{"compound": "Sn₂Na₆S₇", "space_group": "C2/c, No. 15", "method": "r2SCAN", "nearest neighbours (Sn–S) [Å]": 2.37, "nearest neighbours (Na–S) [Å]": 2.77}